Compound & Case & Theory & Remark & Result \\
\hline
Y-doped wurtzite AlN with Y on 25% of cation sites & stress-free, one quasi-random Al36Y12N48 cell, lowest unconstrained path found for polarization reversal in 48 formula units & HSE06 on r²SCAN+rVV10 geometries & not checked against measurements & switching barrier 52.9 meV per formula unit \\
Pca2₁ Hf$_{0.5}$Zr$_{0.5}$O$_2$ with 3.12% Ca on cation sites, compensated by vacancies on 1.56% of O sites & (111) film at +3% biaxial strain, one quasi-random Zr16Hf15CaO63 cell, lowest unconstrained path found for polarization reversal in 32 formula units & r²SCAN+rVV10 & not checked against measurements; the saddle is unconfirmed & switching barrier 6.7 meV per formula unit \\
ferroelectric orthorhombic (Pca2_1) Hf$_{0.5}$Zr$_{0.5}$O$_2$ with 1.56% uncompensated oxygen vacancies (per O site) & stress-free, one quasi-random Hf16Zr16O63 cell, uniform polarization reversal through the tetragonal structure & GGA-PBEsol & not checked against measurements & switching barrier 58.7 meV per formula unit; energy of the reversed state relative to the start, with the dopants left in place -0.3 meV per formula unit; spontaneous polarization (half the charge switched along c) 55.4 μC/cm² \\
polar orthorhombic (Pca21) HfO2 with Ga on 12.5% of the cation sites and Nb on 12.5% of the cation sites & stress-free, one quasi-random Hf24Ga4Nb4O64 cell, uniform polarization reversal with oxygen crossing the cation planes, through Pbcm & GGA-PBEsol & not checked against measurements & switching barrier 140.1 meV per formula unit; energy of the reversed state relative to the start, with the dopants left in place 3.9 meV per formula unit; spontaneous polarization (half the charge switched along c) 78.3 μC/cm² \\
Pca2₁ HfO$_2$ with 6.25% Be on cation sites, compensated by vacancies on 3.12% of O sites & stress-free, one quasi-random Hf30Be2O62 cell, uniform polarization reversal through the tetragonal structure & HSE06 on r²SCAN+rVV10 geometries & not checked against measurements; the tetragonal structure is distorted & switching barrier 53.5 meV per formula unit \\
Pca2₁ ZrO$_2$ with 6.25% Sc on cation sites, compensated by vacancies on 1.56% of O sites & (111) film at -1% biaxial strain, one quasi-random Zr30Sc2O63 cell, uniform polarization reversal with oxygen crossing the cation planes, through Pbcm & r²SCAN & not checked against measurements & switching barrier 138.9 meV per formula unit; energy of the reversed state relative to the start, with the dopants left in place 4.0 meV per formula unit; spontaneous polarization (half the charge switched along c) 66.7 μC/cm² \\
La-doped wurtzite Al$_{0.67}$Sc$_{0.33}$N with La on 8.33% of cation sites & (0001) film at +3% biaxial strain, one quasi-random Al28Sc16La4N48 cell, uniform polarization reversal through the layered hexagonal structure & r²SCAN+rVV10 & not checked against measurements & switching barrier 148.2 meV per formula unit; energy of the reversed state relative to the start, with the dopants left in place 11.4 meV per formula unit; spontaneous polarization (half the charge switched along c) 84.8 μC/cm² \\
polar orthorhombic (Pca21) ZrO$_2$ with Lu on 6.25% of the cation sites and Ta on 6.25% of the cation sites & stress-free, one quasi-random Zr28Lu2Ta2O64 cell, uniform polarization reversal through the tetragonal structure & GGA-PBEsol & not checked against measurements; probably an upper bound & switching barrier 41.2 meV per formula unit \\
Lu-doped wurtzite Al$_{0.67}$Sc$_{0.33}$N with Lu on 8.33% of cation sites & stress-free, one quasi-random Al28Sc16Lu4N48 cell, uniform polarization reversal through the layered hexagonal structure & r²SCAN+rVV10 & not checked against measurements & switching barrier 73.9 meV per formula unit; energy of the reversed state relative to the start, with the dopants left in place 3.3 meV per formula unit; spontaneous polarization (half the charge switched along c) 101.8 μC/cm² \\
Ge-substituted Pca2₁ Hf$_{0.5}$Zr$_{0.5}$O$_2$, 6.25% of cation sites & (001) film at -3% biaxial strain, one quasi-random Hf15Zr15Ge2O64 cell, uniform polarization reversal through the tetragonal structure & r²SCAN & not checked against measurements & switching barrier 71.7 meV per formula unit; energy of the reversed state relative to the start, with the dopants left in place 11.8 meV per formula unit; spontaneous polarization (half the charge switched along c) 55.7 μC/cm² \\
wurtzite AlN with a La cation site fraction of 8.33% and every dopant column along c fully occupied & stress-free, Al44La4N48 cell, lowest unconstrained path found for polarization reversal in 48 formula units & HSE06 on r²SCAN+rVV10 geometries & not checked against measurements & switching barrier 73.7 meV per formula unit \\
Si-doped polar orthorhombic (Pca2_1) HfO$_2$ with Si on 6.25% of the cation sites and uncompensated vacancies on 1.56% of the O sites & stress-free, one quasi-random Hf30Si2O63 cell, uniform polarization reversal with oxygen crossing the cation planes, through Pbcm & r²SCAN+rVV10 & not checked against measurements & switching barrier 190.7 meV per formula unit; energy of the reversed state relative to the start, with the dopants left in place 22.8 meV per formula unit; spontaneous polarization (half the charge switched along c) 79.2 μC/cm² \\